DFT results

We ran r2SCAN-D4//ωB97X-D3(BJ) on the gas-phase dissociative ionization e⁻ + BCl2(OSiMe3) → BCl(OSiMe3)⁺ + Cl + 2 e⁻ (remark: not checked against measurements) and found that its thermochemical threshold E_th(0 K) is 11.07 eV.
When the Ti–vacancy pair moving on the Mg sublattice in cubic MgO (Fm-3m) (path: the lowest for long-range travel, charge 0) is calculated with HSE06 hybrid DFT (remark: not checked against measurements), the migration energy is 3.09 eV, the pressure derivative of the migration barrier, dE_m/dP is 8.6 Å³, the strain derivative of the migration barrier for biaxial strain in the (001) plane (tensile positive), minimum over orientations is -159 meV/%, the maximum ∂E_m/∂ε_biax over orientations, (001) plane, tensile strain positive is -105 meV/%, the smallest signed change in migration barrier per unit tensile strain over all orientations, uniaxial stress along [110] is -159 meV/% and the max. dE_m/dε over orientations (uniaxial stress ∥ [110], tensile ε > 0) is 7 meV/%.
When an O atom (bonded to 1 In, 1 Ga and 2 Zn; 3.43 Å from the defect) at interstitial H (charge +1; as a hydroxyl; nearest metals Ga at 2.4 Å, Zn at 2.4 Å, Zn at 2.6 Å, Zn at 2.9 Å and Zn at 3.2 Å) in amorphous InGaZnO4 (cooled at 270 K/ps) is calculated with r2SCAN meta-GGA (remark: such values missed their lab check; a learned potential made the glass), the NQCC C_Q for ¹⁷O is -2.01 MHz and the EFG tensor asymmetry is 0.64.
We ran r2SCAN+rVV10 on the etch step (*Si)2(*SiCl)SiCl + HCl(g) → (*Si)(*SiCl)SiCl2 + *SiH (HCl breaking the Si-Si back bond; biaxially strained by +2%) on Cl-terminated Si(100)-(2×1) (one Cl per dimer atom) (in-plane cell area of 1.23 nm²) (remark: its k-points omit Γ, so the gap may be too wide) and found that its highest occupied level of the slab relative to the vacuum level before reaction is -6.37 eV and its E_LUMO (slab, before reaction, vs. vacuum) is -4.92 eV.
We ran RPBE+D4 on the coincidence interface of tetragonal MoSi2(110) with two sheets of graphene (matched at 4:13 surface cells, rotated by 13.9°, graphene strained by 2.1% and 1.8%) (remark: the same calculation in r2SCAN missed its lab check; an idealized interface) and found that its W_ad is 0.59 J/m².
We ran ωB97M-V//ωB97X-D3(BJ) on the gas-phase dissociation Mo(NtBu)2H⁺ → Mo(NtBu)H + NtBu⁺ (rearranged) (remark: not checked against measurements; the double hybrid and the other functionals disagree) and found that its ΔE_diss(0 K) is 4.04 eV.
When the Si(NH2)3(NHSiF3) + H3PO4 reaction leading to SiF3(NH2) + Si(NH2)3(OP(O)(OH)2) in an aqueous medium (undissociated solutes at 1 mol L⁻¹ in pure water, no explicit solvent molecules) is calculated with ωB97M-V/C-PCM//B3LYP-D4 (remark: checked against only a few measurements), the ΔG at 25 °C is -64.0 kJ/mol.
We ran CCSD(T) with measured sublimation enthalpies on the reaction Rh(acac)(cod)(g) + 25/2 H2(g) → Rh(s) + 2 CO(g) + 11 CH4(g) (acac: acetylacetonate, cod: 1,5-cyclooctadiene) and found that its reaction enthalpy at 298 K is -8.12 eV.
When HfCl4/β-Ga2O3(010) (clean surface) (coverage 0.73 per nm², reacted: split into HfCl3 (on Ga and O) and Cl (on Ga), 1 Hf-Cl bond opened) is calculated with ωB97M-V//r2SCAN+rVV10 (remark: not checked against measurements; the surface is metastable, as it has a lower form; other products may be lower), the adsorption energy with surface reaction, referenced to the gas-phase molecule (exothermic negative) is -4.57 eV.
When interstitial H in amorphous In-Ga oxide (In:Ga = 1:2) (charge -1, as a hydroxyl whose O is bonded to In at 2.17 Å, In at 2.23 Å, with the next O 1.75 Å from H) is calculated with r2SCAN meta-GGA (remark: a learned potential made the glass; this method's wavenumbers just missed their lab check), the O-H stretching vibration wavenumber without anharmonic correction is 3234 1/cm, the O–H bond length is 0.991 Å and the net Bader charge of H is 0.62 e.
When the reaction CH2C(CH)OH* → CH2COH* + CH* on Ir(111) is calculated with rev-vdW-DF2 (remark: this method missed its lab check), the E_TS − E_IS, with the adsorbed reactant as initial state is 0.53 eV.
We ran RPBE//rev-vdW-DF2 on NH adsorbed on N/Ti-terminated TiN(100) (A = 1.07 nm²) (remark: not checked against measurements) and found that its average formation energy per adsorbate at a coverage of 0.9 nm⁻², relative to gas-phase NH3 and H2 is 0.79 eV and its average formation energy per adsorbate at a coverage of 3.7 nm⁻², relative to gas-phase NH3 and H2 is 0.91 eV.
We ran r2SCAN-D4//ωB97X-D3(BJ) on the gas-phase dissociative electron attachment e⁻ + TeH(OEt) → Te(OEt) + H⁻ (remark: not checked against measurements) and found that its thermochemical threshold E_th(0 K) is 1.88 eV.
When antipolar orthorhombic Pbca Hf0.5Zr0.5O2 with an aluminum cation fraction of 6.25% and a compensating oxygen-vacancy concentration of 1.56% of O sites (ε_xx = ε_yy = -1% referred to the polar phase's (111) plane, this phase's own lowest-energy orientation, one SQS realization, Hf15Zr15Al2O63) is calculated with r2SCAN+rVV10, the cell volume normalized per cation site is 32.56 Å³ and the (σ_xx + σ_yy)/2 with z along the plane normal, tensile positive is -3.7 GPa.
We ran optB88-vdW//rev-vdW-DF2 on HF* → F* + H* on Al-terminated γ-TiAl(110) (remark: the same calculation in rev-vdW-DF2 missed its lab check) and found that its E_TS − E_IS, with the adsorbed reactant as initial state is 0.21 eV and its transition-state energy relative to the gas-phase reactant is -0.06 eV.
When one B atom on free-standing monolayer h-BN with a divacancy (at the transition state for passing through) is calculated with r2SCAN+rVV10 (remark: changing places with one of the sheet's atoms may be far easier), the maximum guest harmonic frequency in the rigid-sheet approximation is 1032 1/cm, the 2nd highest harmonic vibrational frequency of the guest (sheet fixed) is 720 1/cm and the harmonic wavenumber ν̃ of the 3rd highest guest mode (rigid sheet) is 428 1/cm.
When the ligand transfer F* + BCl3 → Cl* + BFCl2, which hands Cl to a top Zr atom (originally bonded to 5 F and 3 O; already with 2 Cl in place of as many F) on fluorinated monoclinic ZrO2(-111), with 18.0 F per nm² (1.33 nm² cell) is calculated with RPBE//r2SCAN+rVV10 (remark: r2SCAN+rVV10 missed its lab check on barriers; a surface atom is also pulled from its site; the starting surface has a lower form; the surface is metastable, as it has a lower form), the reaction barrier with respect to the adsorbed reactant is 0.45 eV, the E_TS relative to the separated reactants is 0.82 eV, the reverse reaction barrier with the products still adsorbed is 1.19 eV and the largest cumulative energy rise from any state to a later one on the reaction and desorption pathway is 0.82 eV.
When the transition state for the gas-phase protolysis reaction IrF6 + N2H4 → Ir(NH2NH)F5 + HF (doublet path, step 1 of 2) is calculated with ωB97X-D3(BJ) (remark: spin-contaminated), the Ir-F internuclear distance for the bond broken in going from reactants to products is 2.19 Å, the Mayer bond order (MBO) of the Ir–F bond cleaved during the reaction is 0.30, the H-N internuclear distance for the bond broken in going from reactants to products is 1.53 Å, the Mayer bond order (MBO) of the H–N bond cleaved during the reaction is 0.18, the r(Ir–N) for the bond made in the reaction is 2.82 Å and the Ir-N Mayer bond order (bond formed by the reaction) is 0.46.
When a free-standing (100) nanofilm (thickness 0.75 nm) of cubic AlRu (Pm-3m) (thickness 5 atomic layers, two Al-terminated surfaces, plus an ordered top-side Cl adlayer, areal density 5.6 at./nm²) is calculated with r2SCAN meta-GGA, the z(Cl) − z(highest film atom) is 2.15 Å and the minimum distance between adsorbed Cl and its nearest Al neighbor is 2.15 Å.
When an O atom (bonded to 3 Ga; 3.38 Å from the defect) at an O vacancy holding one H (charge -1; as H on metal; the missing O was bonded to 3 Ga; nearest metals Ga at 1.6 Å, Ga at 1.8 Å, Ga at 2.1 Å, Ga at 3.4 Å and Ga at 3.4 Å) in amorphous oxide of Ga and Zn in the atomic ratio 5:1 is calculated with LAK on r2SCAN geometries (remark: such values missed their lab check; a learned potential made the glass; metals trap two of the electrons, and in HSE06 such forms are almost never as stable as charge +1), the NQCC C_Q for ¹⁷O is 5.37 MHz.
We ran HISS on the H interstitial near the Al2O3/4H-SiC(0001) interface (3.7 Å into the amorphous Al2O3 from interface 1, the Si face, (0001), of 4H-SiC against Al2O3, bonded to 1 O at charge +1, bonded to 2 Al at charge -1) (remark: one site in one model; its depth differs with its charge; the same calculation in HSE06 missed its lab check) and found that its (+1/-1) charge transition level above the VBM of 4H-SiC is 2.60 eV.
When TiO2 in the rutile structure with Al on 1 of the Ti sites and H on 1 of the interstitial sites in 8 formula units (pseudomorphic (110) film on IrO2, lowest-energy arrangement identified, space group P1, parent rutile axes, a ≤ b, single-domain constant-strain response at 0 K) is calculated with DFT (PBEsol) (remark: the same calculation in r2SCAN+rVV10 missed its lab check; the cell is polar, so this may be a frozen ferroelectric's response; undoped rutile TiO2 comes out much too soft), the average static dielectric constant is 63.7, the out-of-plane static dielectric constant is 78.6, the ε_a(0) is 59.0, the total (electronic + ionic) dielectric constant along b is 70.0 and the ε_c(0) is 61.9.
We ran r2SCAN+rVV10 on tetragonal (P42/nmc) ZrO2 with Fe on 18.8% of the cation sites and compensating vacancies on 4.69% of the O sites (stress-free, one quasi-random Zr26Fe6O61 cell) (remark: the tetragonal cell is distorted, and is tetragonal only on average) and found that its effective coordination number of Fe is 4.6, its mean interatomic distance from Fe to its bonded neighbors is 1.970 Å, its effective coordination number of Zr is 6.6, its mean interatomic distance from Zr to its bonded neighbors is 2.144 Å, its effective coordination number of O is 3.3 and its mean interatomic distance from O to its bonded neighbors is 2.112 Å.
When gaseous SnMe3F (name: fluorotrimethyltin) is calculated with ωB97M-V//ωB97X-D3(BJ), the ΔE for cation relaxation from the neutral equilibrium structure is -0.97 eV.
We ran r2SCAN-D4/SMD//B3LYP-D4 with no outer waters on the aqueous conversion of [Si(C2O4)(OH)4]²⁻ (octahedral, singlet, ligand bound by 2 carboxyl O) to [SiO(C2O4)(OH)2]²⁻ (tetrahedral, singlet, ligand bound by 1 carboxyl O) (balanced by liquid water; ligand, in any protonation state: oxalate) (remark: not checked against measurements) and found that its standard Gibbs free energy change at 25 °C is 8.9 kJ/mol.
When the Langmuir–Hinshelwood reaction of Ta(NH2)Br* with H* yielding Ta(NH2)* and HBr* on N-terminated epsilon-TaN(10-11) is calculated with rev-vdW-DF2 (remark: this method missed its lab check; probably too high; no saddle, and the path may rise further), the peak energy of the proposed reaction pathway with respect to the separately adsorbed reactants is 3.35 eV.
We ran DFT-LDA on TiO2 (anatase, 8 f.u.) with Al on 1 of the Ti sites and F on 1 of the O sites (stress-free Cm phase, most stable arrangement tested, ideal anatase frame with a ≤ b) (remark: not checked against measurements; includes local shifts around the defects) and found that its site-averaged Ti polar displacement δ_a is 0.017 Å, its avg. Ti polar shift ∥ b is 0.000 Å, its mean polar displacement Δ_Ti along c is 0.045 Å and its polarization P from ionic displacements and formal charges is 7.1 μC/cm².
We ran HSE06 hybrid DFT on a Ti-for-Hf substitution (Ti_Hf) in baddeleyite-type HfO2 (N↑ − N↓ equivalent to 1 μB at q = -1 and 2 μB at q = -2) (remark: such energies were too low in their lab check) and found that its vertical photoionisation energy for electron release from charge state -2 is 1.32 eV.
We ran r2SCAN meta-GGA on an In atom (bonded to 6 O at 2.06 to 2.57 Å) in amorphous In2O3 (defect-free, quenched sample 3) (remark: such values missed their lab check, which had only other elements; a learned potential made the glass) and found that its quadrupole coupling constant C_Q of ¹¹⁵In is -280 MHz and its EFG tensor asymmetry is 0.55.
When the silicon vacancy on the Hf/Si-terminated (211) face of Hf2Si in the CuAl2 structure (ideal bulk truncation, energetically most favorable termination) is calculated with DFT (PBEsol) (remark: the same calculation in r2SCAN missed its lab check on pure metals' adatoms; this ideal face wouldn't be stable in equilibrium), the migration energy barrier in the [-111] direction is 2.41 eV and the diffusion activation energy Q = E_f + E_m along [-111], stoichiometric crystal at 300 °C is 3.23 eV.
We ran LC-ωPBE-D3(BJ)/SMD//B3LYP-D4 on the aqueous cleavage of the Ga-N bond of Ga(OH)2(H2O)-NHGa(OH)2(H2O) (a cluster model of GaN) by Cl⁻ (3 further explicit waters, etchant at 1 mol/L, a path on which the metal first binds the new group) (remark: this method missed its lab check; the change with temperature is unreliable; the metal has fewer neighbors than in many solids, so may react far more easily than its film; the metal may hold too few waters; ωB97M-V's barriers on metals are below measured ones; forms with a further bridge, which can be much lower, were left out) and found that its log10 of the reaction rate per bond in 1/s from the Eyring equation at 80 °C with 1 M etchant is 4.1.
When the reaction Mo(C6H6)2 → Mo(C6H6)* + C6H6 on AlN(0001) with every outermost Al atom capped, 75% by NH2 and 25% by NH3 (supercell area of 1.00 nm²) is calculated with rev-vdW-DF2//r2SCAN+rVV10 (remark: not checked against measurements; a structure isn't fully relaxed; the polar slab has an unscreened field), the reaction energy to the fully separated products, referenced to the separated reactants is 0.94 eV.